Within DFT-LDA, monoclinic (P21/c) HfO2 with Sc on 9.38% of the cation sites and V on 9.38% of the cation sites (stress-free, one quasi-random Hf26Sc3V3O64 cell) (remark: not checked against measurements) is found to have an average high-frequency dielectric constant ε$_∞$ of 5.51.
Within r²SCAN+rVV10, monoclinic P21/c HfO$_2$ co-doped with Ca (6.25%) and Ta (12.5%) on the cation sublattice (stress-free, one quasi-random Hf26Ta4Ca2O64 cell) (remark: not checked against measurements) is found to have an average high-frequency dielectric constant ε$_∞$ of 4.64.
Within r²SCAN+rVV10, O-deficient, Tm-doped monoclinic HfO$_2$ (P21/c), 6.25% of cation sites holding Tm and 1.56% of O sites empty for charge neutrality (stress-free, one quasi-random Hf30Tm2O63 cell) (remark: not checked against measurements) is found to have an average high-frequency dielectric constant ε$_∞$ of 4.52.
La,Y-codoped m-Hf$_{0.5}$Zr$_{0.5}$O$_2$ (P21/c), 6.25% La and 6.25% Y per cation site, compensating V_O on 3.12% of O sites (stress-free, one quasi-random Hf14Zr14La2Y2O62 cell) was studied in r2SCAN meta-GGA (remark: not checked against measurements), where its average high-frequency dielectric constant ε$_∞$ equals 4.61.
Within r²SCAN+rVV10, tetragonal (P42/nmc) ZrO2 with Al on 12.5% of the cation sites and compensating vacancies on 3.12% of the O sites (clamped to the polar phase's (111) plane at +2% biaxial strain, in its own lowest orientation, one quasi-random Zr28Al4O62 cell) (remark: not checked against measurements; the tetragonal cell is distorted, and is tetragonal only on average) is found to have an average high-frequency dielectric constant ε$_∞$ of 4.79.
Gd,Si-codoped m-Hf$_{0.5}$Zr$_{0.5}$O$_2$ (P21/c), 12.5% Gd and 6.25% Si per cation site, compensating V_O on 3.12% of O sites (stress-free, one quasi-random Hf13Zr13Gd4Si2O62 cell) was studied in GGA-PBEsol (remark: not checked against measurements), where its average high-frequency dielectric constant ε$_∞$ equals 4.85.
tetragonal P42/nmc Hf$_{0.5}$Zr$_{0.5}$O$_2$ with Sc and Mo substituting 12.5% and 6.25% of the cations, respectively (stress-free, one quasi-random Hf13Zr13Sc4Mo2O64 cell) was studied in r2SCAN meta-GGA (remark: not checked against measurements), where its average high-frequency dielectric constant ε$_∞$ equals 4.99.
Pca2₁ HfO$_2$ with La on 9.38% and V on 9.38% of the cation sites (stress-free, one quasi-random Hf26La3V3O64 cell) was studied in DFT-LDA (remark: not checked against measurements), where its average high-frequency dielectric constant ε$_∞$ equals 5.53.